DFT results

Q: What does LDA on r²SCAN+rVV10 geometries give for an isolated slab with 6 metal-atom layers built from bulk P21/c ZrO2 in the (001) orientation (2×1 surface cell, unpassivated surfaces, 2 In_Zr and 1 V_O per 54 Å² supercell, dopants in the first (outermost) cation layer) (remark: not checked against measurements)?
A: The doping energy per In atom, bixbyite In2O3 source and m-ZrO2 sink is 0.069 eV per In and the Δ(E_vac,near − E_vac,far) on doping (faces near to and far from the dopants) is -0.48 eV.